compound, symmetry, case, theory, remark, result
cleavage of the Ge–Si bond by aqueous HF2⁻ in the Ge(SiH3)(OH)2-SiH3 cluster model of SiGe, -, "no further explicit waters, etchant at 1 mol/L, associative path", ωB97M-V/SMD//B3LYP-D4, "this method missed its lab check; with so few waters the separated reactants lie too high, so the etchant seems too reactive", "relative Gibbs energy of the pre-reactive complex (25 °C, separated reactants as zero) 3.2 kJ mol⁻¹; Gibbs free energy of the first transition state (Ge-F bond formation) relative to the separated reactants at 25 °C 48.1 kJ mol⁻¹; relative Gibbs energy of intermediate 1 (adduct, 25 °C, separated reactants = 0) 21.0 kJ mol⁻¹; G_rel(TS2) at 25 °C (Ge–Si bond rupture, isolated reactants = 0) 115.9 kJ mol⁻¹; relative Gibbs energy ΔG of INT2 (bond cleaved, incoming group bound to the central atom, 25 °C, separated reactants as zero) 107.9 kJ mol⁻¹; ΔG‡ of TS3 (step with 2 H transfers) with respect to the separated reactants at 25 °C 108.4 kJ mol⁻¹"
"Si(111), with one H on each top Si atom", -, "etch step (*Si)SiH2Cl → *SiCl + SiH2(g) (SiH2 leaving), 1.15 nm² cell", HSE06-D3(BJ)//r²SCAN+rVV10, "its k-points omit Γ, so the gap may be too wide", "calculated HOMO–LUMO gap of the thin slab before the step, including surface states 1.85 eV; highest occupied level of the slab relative to the vacuum level before reaction -5.50 eV; slab conduction band minimum (CBM) including surface states, relative to vacuum, before reaction -3.64 eV; calculated band gap E_g of the thin slab after reaction (surface states included, any gas-phase product removed) 1.85 eV; highest occupied energy level of the slab relative to vacuum after the reaction step and removal of any gaseous product -5.49 eV; E_LUMO of the reacted slab (E_vac = 0, any gas product removed) -3.64 eV"
methanol vapor adsorbed on unpassivated Ta(110), -, "undissociated, 0.81 molecules/nm²", r²SCAN+rVV10, "at best metastable, as a reacted form is lower in r2SCAN+rVV10", "deformation energy of the surface 0.10 eV; adsorbate preparation energy 0.07 eV; interaction energy between the distorted adsorbate and distorted surface -1.28 eV; E_ads,nl (nonlocal dispersion part of the adsorption energy) -0.25 eV; ΔZPE_ads 0.03 eV; highest harmonic ν̃ of the adsorbate 3394 cm⁻¹"
amorphous form of Ga2O3, -, "Ga atom (bonded to 5 O; to 4 O without the defect; 3.88 Å from the defect) at an O vacancy (charge +2; the missing O was bonded to 3 Ga; nearest metals Ga at 2.1 Å, Ga at 2.4 Å, Ga at 3.0 Å, Ga at 3.2 Å and Ga at 3.5 Å)", HSE06 on r²SCAN geometries, such values missed their lab check; a learned potential made the glass; the structure isn't a minimum in HSE06; includes a lasting rearrangement of the glass, ⁷¹Ga quadrupolar coupling constant C_Q 17.3 MHz
Ru-site Ti in amorphous Ru80P20, -, site average, PBEsol on r²SCAN geometries, the same calculation in r2SCAN missed its lab check; a learned potential made the glass; sites were chosen for an easy hop of the host's atom, "E_a(vacancy hop) − E_a(Ru self-hop), from barrier difference minus vacancy binding -0.87 eV"
cubic TiN, #225, under [111] uniaxial compressive stress, DFT-r2SCAN, -, elastic strain energy per atom under a compressive strain of 21% 602.4 meV per atom; elastic strain energy per atom under a compressive strain of 22% 651.2 meV per atom
MoCl4/Si2H6 thermal ALD process for Mo on Mo(321), -, "doses: 10 Pa for 2 s then 100 Pa for 10 s, with 5 s purges", a mean-field microkinetic model on optB88-vdW//rev-vdW-DF2 (worse than guessing on published processes), this model missed its lab check; every site acts as a step edge in the model; some by-products' volatility is assumed, "minimum temperature of the ALD window, scanned from 50 to 400 °C 250 °C; upper edge of the ALD window within the scanned range of 50 to 400 °C 400 °C"
gas-phase dissociative electron attachment e⁻ + Se(iPr)2 → Se(iPr)⁻ + iPr, -, -, ωB97M-V//ωB97X-D3(BJ), not checked against measurements, 0 K thermochemical threshold energy 0.69 eV
[Pt(H2O)4]²⁺ + CH2N5⁻ = [Pt(CH3N5)(OH)(H2O)2]⁺ + H2O (aqueous), -, "ligand, in any protonation state: 5-aminotetrazolate", DLPNO-CCSD(T)/CBS//B3LYP-D4 plus ωB97M-V/SMD solvation with no outer waters, the same calculation in ωB97M-V/SMD missed its lab check; the method's mean absolute error on like measurements is 9.5 log units, log10 K_assoc at T = 25 °C 21.8
Zr2PbC, P63/mmc, r2SCAN structure, PBEsol + Boltzmann transport with a constant mean free path, the same calculation in r2SCAN missed its lab check; so anisotropic that a polycrystal's value can lie far from the mean, "ordinary R_H at 295 K (H ∥ a, low-field limit, negative if electron-like) -3.25 ×10⁻¹⁰ m³/C; R_H (ordinary, B → 0, B ∥ c, T = 295 K, negative if electron-like) -2.18 ×10⁻¹⁰ m³/C; orientation-averaged normal Hall coefficient at 295 K (low field, negative for n-type conduction) -2.90 ×10⁻¹⁰ m³/C"
Lu adatom on a CrB-type LuSi(010) surface whose outermost layer is lutetium, -, "unreconstructed surface, lowest-energy termination", RPBE + transition-state theory with r²SCAN vibrations, the same calculation in r2SCAN missed its lab check on pure metals' adatoms; uses lower magnetic states in which it wasn't relaxed; this ideal face wouldn't be stable in equilibrium, "log10 of the defect diffusivity along [001] in cm²/s at 300 °C -6.6; log₁₀ δD (surface mass transport, cm³/s, 100 °C, along [001], stoichiometric) -45.3; log₁₀ δD (surface mass transport, cm³/s, 300 °C, along [001], stoichiometric) -32.7; log₁₀ δD (surface mass transport, cm³/s, 400 °C, along [001], stoichiometric) -29.3"
Ir(100) slab with a single Co-for-Ir substitution at 1.8 Å depth, -, -, rev-vdW-DF2, "this method missed its lab check on pure metals; the real surface reconstructs, unlike this one; its moment differs between functionals, so its structure may too", "energy of substituting an atom from ferromagnetic solid cobalt for iridium, with the removed atom going to solid iridium 0.11 eV; E_seg (vs. equivalent site 3.8 Å deep, negative when this site is preferred) -0.09 eV"